crystal; space group; system; theory; remark; result
monoclinic AgInSe2O8; #12; N_O (site 2 of 3), 1 in 32; PBEsol; -; "net spin moment of the cell 0.999 μB; largest spin moment on one atom 0.283 μB"
SrPdF5; C2/c; Au substituting for Pd, 16.7% Au; HSE06; doubtful: a missing or small moment may come from starting with too little spin, or none; "net spin moment of the cell 1 μB; largest spin moment on one atom 0.678 μB"
monoclinic potassium trivanadate (KV3O8); #11; Ba_K, 1 in 4; PBEsol; doubtful: the moment doesn't fit the electron count, so bands are partly filled on this k-mesh; "net spin moment of the cell 0.791 μB; largest spin moment on one atom 0.147 μB"
Ga6TeSe2S3; P3m1; Si substituting for Ga (site 5 of 6), 5.56% Si; rev-vdW-DF2; doubtful; "net spin moment of the cell 0.218 μB; largest spin moment on one atom 0.017 μB"
tetragonal indium phosphate (InPO4); #141; Ti_In, 1 in 8; r2SCAN; -; "net spin moment of the cell 1 μB; largest spin moment on one atom 0.852 μB"
orthorhombic arsenic monosulfide (AsS); #19; P_S (site 1 of 2), 1 in 16; rVV10; -; "net spin moment of the cell 1 μB; largest spin moment on one atom 0.384 μB"
AgBC4N4; P-43m; Sc substituting for Ag, 1 in 4; PBEsol+SOC; -; "net spin moment of the cell 1.999 μB; largest spin moment on one atom 0.754 μB; largest orbital moment on one atom, in size 0.012 μB"
trigonal KLi2LuSb2 (potassium lithium lutetium antimonide); #164; Hf_Lu, 1 in 4; PBEsol+SOC; doubtful: the moment doesn't fit the electron count, so bands are partly filled on this k-mesh; "net spin moment of the cell 0.858 μB; largest spin moment on one atom 0.316 μB; largest orbital moment on one atom, in size 0.033 μB"
monoclinic K6Fe2O5 (potassium iron oxide); #8; Cl_O (site 2 of 3), 1 in 10; r2SCAN+rVV10; -; "net spin moment of the cell 1 μB; largest spin moment on one atom 3.309 μB"
corundum-type gallium oxide; -; Pt_Ga, 1 in 16; r2SCAN; -; "net spin moment of the cell 1 μB; largest spin moment on one atom 0.613 μB"
hexagonal KCuS (potassium copper sulfide); #194; neutral V_Cu, 24-atom cell; RS-DDH; doubtful; "net spin moment of the cell 0.000 μB; largest spin moment on one atom 0.007 μB"
CaMo2O4; Imma; V substituting for Mo, 1 in 8; PBEsol; doubtful: the cell isn't fully relaxed; "net spin moment of the cell 0.056 μB; largest spin moment on one atom 1.641 μB"
cubic intermetallic LaNiBi; #216; neutral V_Bi, 24-atom cell; PBEsol; doubtful: the moment doesn't fit the electron count, so bands are partly filled on this k-mesh; "net spin moment of the cell 0.556 μB; largest spin moment on one atom 0.017 μB"
monoclinic ordered CdS0.6Te0.4; #8; As_S (site 2 of 3), 1 in 9; HSE06; doubtful: the k-mesh, or the interpolation on it, may be too coarse; net spin moment of the cell 0.000 μB
orthorhombic zinc telluride (ZnTe); #59; In_Zn (site 1 of 2), 1 in 12; PBEsol+D3(BJ); doubtful; "net spin moment of the cell 0.219 μB; largest spin moment on one atom 0.029 μB"
post-perovskite MgGeO3; Cmcm; Ru substituting for Ge, 1 in 6; PBEsol+U+SOC; -; "net spin moment of the cell 1.979 μB; largest orbital moment on one atom, in size 0.117 μB"
ReSTe; F-43m; tin substituting for rhenium, 1 in 16; r2SCAN+rVV10; doubtful: the moment doesn't fit the electron count, so bands are partly filled on this k-mesh; "net spin moment of the cell 1.75 μB; largest spin moment on one atom 0.441 μB"
tetragonal In5Al2As7 (indium aluminum arsenide); #119; Ti_In (site 3 of 3), 1 in 10; TASK; -; "net spin moment of the cell 1 μB; largest spin moment on one atom 0.998 μB"
monoclinic ordered Ga0.375Al0.625P0.125As0.875; #6; neutral V_As (site 7 of 7), 32-atom cell; r2SCAN; doubtful; net spin moment of the cell 1 μB
D019 MoCo3; #194; Ta_Co, 1 in 18; r2SCAN; doubtful; net spin moment of the cell 11.7 μB
rhombohedral In2Ga2Al3N7 (indium gallium aluminum nitride); #160; Si_Al (site 2 of 3), 16.7% Si; TM; doubtful; "net spin moment of the cell 0.388 μB; largest spin moment on one atom 0.072 μB"
monoclinic intermetallic MgHf2Ni9; #12; Co_Ni (site 2 of 3), 1 in 27; PBEsol; doubtful; net spin moment of the cell 4.648 μB
monoclinic Y4AlSiNO8; #14; C_N, 1 in 4; PBEsol+SOC; -; "net spin moment of the cell 1 μB; largest spin moment on one atom 0.335 μB; largest orbital moment on one atom, in size 0.001 μB"
rhombohedral ordered GaSe0.5S0.5; #166; Cl_S, 1 in 8; rVV10; doubtful; "net spin moment of the cell 0.407 μB; largest spin moment on one atom 0.047 μB"